Calculations on CsKMoOF5 (Imm2) with DFT-HSE06 (remark: doubtful: the cell and its end members may not have kept one structure) yield an energy relative to the composition-weighted average of Cs2MoOF5 and K2MoOF5 in their I4mm forms of 8.117 meV per atom.